| compound | system | theory | remark | isotropic ⁵⁷Fe hyperfine coupling a [MHz] | axial ⁵⁷Fe hyperfine coupling b (A∥ = a + 2b) [MHz] |
|---|---|---|---|---|---|
| GaN (gallium nitride) | nitrogen self-interstitial next to iron substituting for gallium, charge -1, spin 3/2, about Cs symmetry, nucleus: Fe with 5 N at 1.91 to 2.10 Å, part of the defect and with the most spin | r²SCAN on HSE06 geometries | transition-metal guests' couplings missed their lab check; the orbital term is left out, and may be large | -10.7 | -6.53 |